Within rev-vdW-DF2, LiTlBr4 [C2/m, no. 12] is found to have a Br–neighbour distance averaged over the 3 closest atoms of 2.784 Å.